First-principles data

## zinc-blende GaAs (F-43m), Se on As's site next to interstitial H, net spin 0 μB at charge +2 and 1 μB at charge +1, in a metastable form at charge +1
HISS + one-dimensional multiphonon theory with HSE06 coupling results
remark: one charge is never the lowest (negative U); the pair isn't bound at some charges; such values missed their lab check badly, and real capture can be far faster
direct NMP hole capture cross section, 300 K, charge state +1: 9.3e-21 cm²